Simulation summary

| formula | symmetry | system | functional | remark | result |
|---|---|---|---|---|---|
| polar o-phase (Pca21) HfO<sub>2</sub> (001) film with 2 layers of metal ions and vacuum on both sides | - | polar axis c, with 2 H2O taken up on each face and 1 × (H⁺ taken off on the positive face and H⁺ added on the negative face) per 26 Å² cell | HSE06 on r2SCAN+rVV10 geometries | not checked against measurements | surface energy (mean of both faces, relative to the crystal and free H2O at 0 K) -0.10 J/m²; energy relative to the bulk monoclinic (P21/c) phase and free H2O at 0 K -8.9 meV per cation; energy of the crystal that it was cut from relative to the bulk monoclinic (P21/c) phase 72.4 meV per cation |
| polar o-phase (Pca21) ZrO<sub>2</sub> (100) film with 12 layers of metal ions and vacuum on both sides | - | polar axis c, bare | one-shot HSE06 on r2SCAN+rVV10 orbitals and geometries | not checked against measurements | surface energy (mean of both faces) 1.38 J/m²; energy relative to the bulk monoclinic (P21/c) phase 247.1 meV per cation; energy of the crystal that it was cut from relative to the bulk monoclinic (P21/c) phase 62.4 meV per cation |
| polar o-phase (Pca21) Hf<sub>0.5</sub>Zr<sub>0.5</sub>O<sub>2</sub> (100) film with 8 layers of metal ions and vacuum on both sides | - | polar axis c, Hf and Zr in alternate planes, with 2 × (O replaced by 2 F) on each face per 26 Å² cell | r2SCAN on r2SCAN+rVV10 geometries | not checked against measurements | surface energy (mean of both faces, relative to the crystal and free HF and H2O at 0 K) -1.24 J/m²; energy relative to the bulk monoclinic (P21/c) phase and free HF and H2O at 0 K -191.7 meV per cation; energy of the crystal that it was cut from relative to the bulk monoclinic (P21/c) phase 54.6 meV per cation; energy change from the bare film (per O replaced by 2 F, taking up HF and giving off H2O, negative if favorable) -2.266 eV; vacuum level at the polarization's positive face minus that at its negative face -0.19 eV |
| free-standing (001)-cut membrane of rutile-structured TiO<sub>2</sub> (P42/mnm) comprising 10 cationic layers | - | 2×2 cell, with 2 × (O replaced by 2 F) on each face per 84 Å² cell | r2SCAN+rVV10 | not checked against measurements | surface energy (mean of both faces, relative to the crystal and free HF and H2O at 0 K) 0.78 J/m²; energy change from the bare film (per O replaced by 2 F, taking up HF and giving off H2O, negative if favorable) -2.338 eV; magnitude of the difference between its faces' vacuum levels 0.01 eV; change in ionisation energy from the bare film (from the bulk band edge, mean of both faces) 1.63 eV |
| IrSi | Pnma | (001) surface, outer planes as cut: Si/Ir/Ir/Si at depths of 0.0/0.9/1.4/2.3 Å, axes: 5.6 × 3.3 × 6.3 Å | r2SCAN+rVV10//rev-vdW-DF2 | not checked against measurements | surface energy 2.65 J/m² |
| unsupported 4-cation-layer slab model of the (11-20) surface of α-Al<sub>2</sub>O<sub>3</sub> (corundum, R-3c) | - | indexed on a 4.8 × 4.8 × 13.0 Å cell, bare | r2SCAN on r2SCAN+rVV10 geometries | not checked against measurements | surface energy (mean of both faces) 2.29 J/m²; energy relative to the bulk α (corundum, R-3c) phase 634.0 meV per cation; magnitude of the difference between its faces' vacuum levels 0.00 eV |
| free-standing wurtzite (P6_3mc) GaN(10-10) slab with 6 cation layers | - | at +2% biaxial strain, bare | LDA on r2SCAN+rVV10 geometries | not checked against measurements | surface energy (mean of both faces, relative to the equally strained crystal) 1.73 J/m²; energy relative to the bulk wurtzite (P63mc) phase without strain 351.8 meV per cation; energy of the equally strained crystal that it was cut from relative to the bulk wurtzite (P63mc) phase without strain 41.7 meV per cation; magnitude of the difference between its faces' vacuum levels 0.01 eV |
| unsupported (100) nanosheet of 9 cation layers taken from cubic rock-salt AlN (Fm-3m) | - | bare | one-shot HSE06 on r2SCAN+rVV10 orbitals and geometries | not checked against measurements | surface energy (mean of both faces) 1.49 J/m²; energy relative to the bulk wurtzite (P63mc) phase 481.9 meV per cation; energy of the crystal that it was cut from relative to the bulk wurtzite (P63mc) phase 314.4 meV per cation |
| freestanding Ga<sub>2</sub>O<sub>3</sub> membrane with (001) faces and 6 cation layers, taken from the β polymorph (C2/m) | - | indexed on a 12.2 × 3.0 × 5.8 Å cell, 2×1 cell, with 1 × (O added as a peroxide) on each face per 37 Å² cell | r2SCAN+rVV10 | not checked against measurements | surface energy (mean of both faces, relative to the crystal and free O2 at 0 K) 1.71 J/m²; energy relative to the bulk β (C2/m) phase and free O2 at 0 K 330.9 meV per cation; energy change from the bare film (per O added as a peroxide, taking up O2, negative if favorable) -0.377 eV; magnitude of the difference between its faces' vacuum levels 0.00 eV; change in ionisation energy from the bare film (from the bulk band edge, mean of both faces) -1.77 eV |
| TiN (titanium mononitride) | Fm-3m | (7 -1 1) face, unreconstructed, vicinal to (100), lowest-energy edge termination in PBEsol at midway chemical potentials, whose least coordinated atom is N with 3 neighbours, with 0.5 more N atoms per period than the crystal and its terraces would have | r2SCAN+rVV10 on rescaled PBEsol geometries | not checked against measurements | surface energy (chemical potentials midway between the pure elements' limits) 2.19 J/m² |